Simulation summary

With TPSS, we obtain for lithium niobate in R3 (R3 configuration, 43% heteroatomic pairs) (remark: doubtful: it includes the strain energy of another functional's geometry) an energy relative to the R3c order of 135.5 meV/atom.